The reaction Ga(CH3)2* → GaCH3* + CH3* (decomposition of an adsorbed fragment; the group's CH3 moves to a surface Al atom that is three or more bonds from its site, and its Ga atom bonds to a surface As atom that is two bonds from its site) at two bonded surface atoms (Al-CH3 and As-Ga(CH3)2) on otherwise clean AlAs(110) surface (1.36 nm² cell) was studied in r2SCAN+rVV10, where its C-Al internuclear distance across the new bond in the optimized product structure equals 1.97 Å and its Ga-As internuclear distance across the new bond in the optimized product structure equals 2.51 Å.

Within harmonic transition-state theory on optB88-vdW//rev-vdW-DF2, the reaction NH3* + Cl* → NH2* + HCl* on Rh(211) precovered with 5.6 Cl per nm² (1.07 nm² cell) (remark: the same calculation in rev-vdW-DF2 missed its lab check on clean surfaces' barriers; the layer rearranges into a higher form than its reference, and a lower one may exist) is found to have a lg(kf/s⁻¹) at 200 °C, site-normalised, unit coverages of -2.5, a lg(kf/s⁻¹) at 300 °C, site-normalised, unit coverages of 0.2, a lg(kf/s⁻¹) at 400 °C, site-normalised, unit coverages of 2.0 and a log₁₀(k_−1/s⁻¹), reverse step, per site with θ = 1 for each reacting adsorbate, T = 300 °C of 9.4.

Within PBEsol on HSE06 geometries, B on Si's site next to F on C's site in 4H-SiC (P63mc) (4H polytype, charge +1, spin 1/2, on the hexagonal site of Si and the quasi-cubic site of C, about C1 symmetry, nucleus: F with 2 Si at 1.83 to 1.85 Å, part of the defect, 2.57 Å from the atom with the most spin) (remark: this charge is never the stable one) is found to have an integrated spin magnetization in the atom's Voronoi volume of 0.098 electrons.

Within HSE06 on r2SCAN geometries, an In atom (bonded to 6 O; 3.08 Å from the defect) at interstitial H (charge -1; as a hydroxyl; nearest metals Zn at 2.5 Å, Zn at 2.5 Å, Zn at 2.7 Å, Ga at 2.8 Å and In at 3.1 Å) in amorphous In-Ga-Zn oxide (In:Ga:Zn = 1:1:2) (remark: such values missed their lab check, which had only other elements; a learned potential made the glass; it may ionize in a larger cell; metals trap two of the electrons, and in HSE06 such forms are almost never as stable as charge +1; includes a lasting rearrangement of the glass) is found to have a ¹¹⁵In NMR quadrupolar coupling parameter C_Q of 165 MHz.

Within rev-vdW-DF2, the band of the bend of NH bonded to two Si (mixed with the antisymmetric Si-N stretch of NH bonded to two Si; the 2nd highest in wavenumber of 3 such; 3 modes per cell) on amorphous Si3N4 with 4.3 NH2 and 4.3 NH per nm² (1.2 nm² cell) (remark: such values missed their lab check in r2SCAN+rVV10; one small patch, and a learned potential made the glass) is found to have a harmonic vibrational frequency (intensity-weighted average) of 1078 cm⁻¹.

Within r2SCAN-D4/SMD//B3LYP-D4 with 12 explicit outer waters, the binding of C10H12N2O8⁴⁻ to [Hg(H2O)6]²⁺ in water to give [Hg(C10H12N2O8)(H2O)]²⁻ and 5 H2O (ligand, in any protonation state: ethylenediaminetetraacetate) (remark: the same calculation in ωB97M-V/SMD missed its lab check; the method's mean absolute error on like measurements is 2.9 log units) is found to have a lg K for complex formation at 25 °C of 36.8.

A boron atom occupying a silicon lattice site complexed with a zirconium atom occupying a silicon lattice site in alpha-quartz silica (charge 0, spin 1/2, about C1 symmetry, nucleus: Si with 4 O at 1.61 to 1.63 Å, 3.9 Å from the atom with the most spin) was studied in HSE06 (remark: the isotropic part lacks core polarization), where its ²⁹Si Fermi contact term equals 1.45 MHz and its anisotropic HF interaction constant b for ²⁹Si (defined by A∥ = a + 2b) equals -0.16 MHz.

A Zn atom (bonded to 4 O; 2.33 Å from the defect) at interstitial H (charge -1; as a hydroxyl; nearest metals Zn at 2.3 Å, Zn at 2.3 Å, Zn at 2.5 Å, Zn at 2.6 Å and Zn at 2.8 Å) in amorphous In-Ga-Zn-O (In:Ga:Zn = 2:1:3) was studied in HSE06 on r2SCAN geometries (remark: such values missed their lab check; a learned potential made the glass; metals trap two of the electrons, and in HSE06 such forms are almost never as stable as charge +1; includes a lasting rearrangement of the glass), where its C_Q(⁶⁷Zn) equals -30.3 MHz.

Al(C2H5)2(acac) adsorbed on Al/Cu-terminated η2-CuAl(001) (axes b < c < a) (acac: acetylacetonate) was studied in RPBE//rev-vdW-DF2 (remark: the same calculation in rev-vdW-DF2 missed its lab check), where its adsorption energy ΔE_ads (exothermic negative) equals -0.29 eV and its formation energy ΔEf with respect to solid aluminum and gaseous CH4, H2O and H2 equals 7.43 eV.

Interstitial vanadium (V, which isn't a vacancy) in zinc-blende SiGe (F-43m) (an ordered alloy, charge +2, spin 3/2, about Td symmetry, nucleus: Si with 4 Ge at 2.39 to 2.47 Å and 1 V at 2.51 Å, 2.51 Å from the atom with the most spin, mean of 4 alike) was studied in DD-PBE0 on HSE06 geometries (remark: the isotropic part lacks core polarization), where its ²⁹Si Fermi contact term equals 12.8 MHz and its anisotropic HF interaction constant b for ²⁹Si (defined by A∥ = a + 2b) equals 0.02 MHz.

Within r²SCAN, an In vacancy near the interface of Al2O3 on In-terminated InP(001) (0.2 Å into the InP from interface 1, the upper cation-terminated (001) face of InP against Al2O3, at a site bonded to 3 O + 2 P) (remark: one site in one model; the defect moves or rebonds away from this site; includes a wider rearrangement of the stack; not converged with the cell's size; the same calculation in HSE06 missed its lab check) is found to have a (+1/-3) charge transition level above the VBM of InP of 0.97 eV.

Within RPBE, Ti diffusion along the Σ5 (001) twist grain boundary in bcc Mo (remark: the same calculation in r2SCAN missed its lab check) is found to have an energy difference between substitutional Ti and the most stable state of Ti there of 0.00 eV, a relative energy of the substitutional Ti–vacancy pair on Mo sites, referenced to the most stable Ti state there of 1.25 eV and an excess energy of interstitial or interstitialcy Ti over the most favorable Ti state there of 1.84 eV.

Within rev-vdW-DF2//r2SCAN+rVV10, the reaction Hf(NMe2)4 → Hf(NMe2)3* + NMe2* (dissociative adsorption) on bare a-HfO2 (1.19 nm² cell) (remark: r2SCAN+rVV10 missed its lab check on barriers; a higher saddle may lie on the way; one patch of a glass that a learned potential made; the saddle covers only a later part of the step; the saddle covers only part of the step; the saddle may be that of another motion) is found to have an activation energy of the backward reaction of 0.08 eV.

Within r2SCAN ΔSCF on HSE06 geometries, a Si atom (bonded to 3 O at 1.59 to 1.91 Å and 1 C at 1.87 Å; 2.7 Å from the defect's centre; 0.7 Å into the amorphous SiO2 from the interface) at an O vacancy (charge +2; 0.3 Å into the amorphous SiO2 from the interface) in a stack of SiO2 on 4H-SiC(1-100) (remark: atoms' shifts narrowly missed their lab check; one small model of the interface; the frozen core made Si's shifts 12% too large in test molecules) is found to have a defect-induced shift in the Si 2p binding energy of the same atom of 1.82 eV.

V_O–2F complex near the interface of a-Al2O3 on a-InGaZn4O7 (1.9 Å into the amorphous Al2O3 from interface 1) was studied in TASK (remark: one site in one model; one charge is only metastable; the glass itself may hold the carrier; involves a charge at which the stack's own anions bond to each other; the same calculation in HSE06 missed its lab check), where its ε(+2/+1) − E_VBM, a-InGaZn4O7 equals -0.80 eV.

Within r2SCAN on HSE06 geometries, a scandium atom occupying an aluminum lattice site complexed with a zirconium atom occupying an aluminum lattice site in 2H-aluminum nitride (charge -1, spin 1, about Cs symmetry, nucleus: Sc with 4 N at 2.07 to 2.13 Å, part of the defect, 2.79 Å from the atom with the most spin) (remark: not checked against measurements) is found to have a ⁴⁵Sc quadrupolar coupling constant CQ of -14.2 MHz.

An O atom (neighbours Ga at 1.86 Å (which has 3 O), Zn at 2.04 Å (4 O), In at 2.21 Å (5 O), In at 2.29 Å (6 O); 3.42 Å from the defect) at an O vacancy holding one H (charge 0; as H on metal; the missing O was bonded to 1 In, 1 Ga and 2 Zn; nearest metals Zn at 1.8 Å, Ga at 1.9 Å, Zn at 2.1 Å, In at 2.6 Å and Zn at 3.3 Å) in amorphous In-Ga-Zn-O (In:Ga:Zn = 4:2:3) was studied in HSE06 on r2SCAN geometries (remark: a learned potential made the glass; it may ionize in a larger cell; this form is never the stable one in HSE06), where its atomic s spin population ρs in the PAW sphere equals 0.011 electrons and its p-electron spin moment of the atom within its PAW sphere equals 0.038 electrons.

Within HISS + one-dimensional multiphonon theory with HSE06 coupling, a bismuth atom occupying a gallium lattice site in beta-gallium oxide (#12) (on the Ga site with 6 O neighbours at a mean 2.00 Å, net spin 1 μB at charge +1 and 0 μB at charge 0) (remark: other routes probably dominate; such values missed their lab check badly, and real capture can be far faster) is found to have a direct multiphonon-emission cross section for conduction-band electron capture at 300 K, q = +1 of 6.3e-18 cm².

Within PBEsol on r2SCAN geometries, an iridium atom occupying a tantalum lattice site in Ta5N6 (#193) (the lowest of the inequivalent sites) (remark: not checked against measurements) is found to have a heat of solution of iridium (references: bulk Ir and bulk Ta) of 4.64 eV.

Ge on Ga's site with added H near the interface of Si3N4 on the polar faces of GaN (3.2 Å into the GaN from interface 1, the Ga face, (0001), of GaN against Si3N4) was studied in r²SCAN (remark: one site in one model; the passivant doesn't stay bonded at the defect; this method missed its lab check), where its r(N-H) at charge +2 equals 1.018 Å, its harmonic-approximation N-H stretch wavenumber ν̃ at q = +2 equals 3422 cm⁻¹, its anharmonic N-H stretch vibration wavenumber, q = +2 equals 3252 cm⁻¹, its harmonic N-D stretching-mode wavenumber in the +2 charge state equals 2501 cm⁻¹ and its anharmonic ν(N-D), q = +2 equals 2409 cm⁻¹.

A manganese atom occupying a nitrogen lattice site in Ti2CN (#141) (an ordered alloy) was studied in PBEsol on r2SCAN geometries (remark: not checked against measurements), where its solution energy of Mn relative to bulk Mn and N2 equals 7.36 eV.

Within r²SCAN, an In atom (neighbours O at 2.03, 2.06, 2.08, 2.11 and 2.36 Å; nearest metal Ga at 3.05 Å) in amorphous In-Ga-Zn-O (In:Ga:Zn = 1:4:1) (defect-free, quenched sample 3) (remark: not checked against measurements; a learned potential made the glass) is found to have a ΔEB(In 1s, initial state) with respect to the pristine-film In average of -0.44 eV.

Within PBEsol ΔSCF on r2SCAN+rVV10 geometries, a C atom (in C13H17HfO; bonded to H, 2 C and Hf; one of 8 alike) of reacted Hf(MeCp)2Me(OMe) (split into C13H17HfO (on O) and CH3 (on Cu)) on bare Cu2O (111) substrate (coverage 0.81 per nm²) (remark: its lab check passed, but had no case like this; another termination may be more stable; the surface is metastable, as it has a lower form; includes a rearrangement of the slab; other products may be lower) is found to have a C 1s core ionization energy (relative to the vacuum level of the surface with no adsorbate, calibrated using one experimental peak) of 289.83 eV.

A surface Ta atom (bonded to 5 N and H, and to C of the adsorbate; 0.7 Å below the adsorbate-free surface's top heavy atom; one of 2 alike) beside intact adsorbed InMe3 on clean, distorted cubic TaN(100) surface (coverage 0.65 per nm²) was studied in PBEsol ΔSCF on r2SCAN+rVV10 geometries (remark: its lab check passed, but had no case like this; the thin slab distorts; the surface is metastable, as it has a lower form; the slab is probably too thin, so it may be 0.4 eV off; its calibration, in a metal, may not carry over; at best metastable, as a reacted form is lower), where its EB(Ta 4f7/2) (EF = 0, calibrated to one experimental line) equals 23.82 eV.

Within HSE06, W on Ga's site in InGaZnO4 (P2/m) (Ga and Zn ordered in rows, charge +1, spin 1, about Cs symmetry, nucleus: O with 1 Ga at 1.92 Å, 1 W at 1.93 Å and 1 Zn at 2.04 Å, 1.93 Å from the atom with the most spin, mean of 2 alike) is found to have an oxygen-17 hyperfine interaction tensor eigenvalue closest to zero of 3.81 MHz, a ¹⁷O principal hyperfine coupling constant (middle by magnitude) of 4.70 MHz, a ¹⁷O HFC principal value Aii (greatest in magnitude) of -12.9 MHz and a core-polarization contribution to the ¹⁷O isotropic hyperfine coupling constant of 3.08 MHz.

Within r2SCAN ΔSCF on r2SCAN+rVV10 geometries, a C atom (in C14H17Ru; bonded to 3 C and Ru; one of 2 alike) of reacted Ru(EtCp)2 (split into C14H17Ru (on Ta) and H (on Ta)) on bare (110)-oriented tantalum surface (coverage 0.81 per nm²) (remark: not checked against measurements; other products may be lower) is found to have a core-level C 1s binding-energy shift (relative to C bonded to 3 C and Ru in gaseous Ru(EtCp)2, after adding the adsorbate-free surface's work function) of -0.50 eV, an initial-state part of the C 1s shift (relative to C bonded to 3 C and Ru in gaseous Ru(EtCp)2, after adding the adsorbate-free surface's work function) of 1.77 eV and a final-state (screening) part of the C 1s shift (relative to C bonded to 3 C and Ru in gaseous Ru(EtCp)2, after adding the adsorbate-free surface's work function) of -2.27 eV.

The etch step (*Si)2SiCl2 + Br(g) → (*Si)SiBrCl2 + *Si• (Br• breaking the Si-Si back bond; once the site has reacted with 1 Cl2) on Si(100)(2×1)-Cl, one Cl atop each dimer atom (1.18 nm² cell) was studied in HSE06-D3(BJ)//r2SCAN+rVV10 with a ωB97M-V cluster correction (remark: r2SCAN+rVV10 missed its lab check on barriers; includes the strain of a crowded layer; semilocal DFT tends to lower or remove radicals' barriers; the path was followed in a higher electronic state), where its energy barrier from the adsorbed state equals 0.27 eV and its reverse activation barrier, Ea,rev equals 1.85 eV.

Within optB88-vdW//rev-vdW-DF2, CH2CH2I adsorbed on Ru(0001) precovered with 2.5 acac per nm² (1.59 nm² cell, acac: acetylacetonate) (remark: the same calculation in rev-vdW-DF2 missed its lab check on clean surfaces; an adsorbed state may be short-lived) is found to have a reaction energy to form it from the gases CH4, HI and H2 of 1.17 eV.

Within r2SCAN-D4//ωB97X-D3(BJ), the gas-phase ligand exchange Sc(Me-amd)Cp2 + Si2H6 → ScHCp2 + CH3NC(CH3)N(CH3)SiH2SiH3 (Me-amd: N,N'-dimethylacetamidinate) (remark: not checked against measurements) is found to have an enthalpy change at 298 K from the separated reactants to the singlet activated complex of step 2 of 2 of 55.1 kJ/mol.

Within r2SCAN+rVV10 on rev-vdW-DF2 geometries, an ordered monolayer of the carboxylic acid C11H5F17O2 (R-COOH → RCOO* + H*, R = 1H,1H,2H,2H-perfluorodecyl, H* on a surface anion) on bare tetragonal SrTiO3(001), SrO-ended (remark: not checked against measurements; a small difference, which magnifies errors) is found to have an energy change per molecule added on taking the packing density from 1.65 to 2.20 per nm² (negative if energy is released) of -2.5 eV and an energy change per molecule added on taking the packing density from 2.20 to 3.30 per nm² (negative if energy is released) of -3.2 eV.

Within PBEsol on r2SCAN geometries, Ag interstitial in a-La2O3 (charge -1, Fermi level at mid-gap, mean over cells' lowest sites) (remark: not checked against measurements; a learned potential made the glass; the glass settled further in some cells; this method may prefer other sites) is found to have a heat of solution relative to bulk Ag of 1.33 eV and a solution energy relative to a free Ag atom of -1.75 eV.

gaseous GaC8H20NO in the saturated vapor over solid Ga2(C6H14NO)2(Me)4 (C6H14NO has SMILES CC(C)N([O-])C(C)C) (molecular crystal, space group P-1, 1 formula unit per primitive cell, hypothetical packing copied from the Al analogue) was studied in r2SCAN+rVV10//rev-vdW-DF2 (remark: the same calculation in rev-vdW-DF2 missed its lab check on differences between like compounds; melting and decomposition are ignored), where its equilibrium mole fraction at the temperature corresponding to a vapor pressure of 1 mmHg equals 0.029.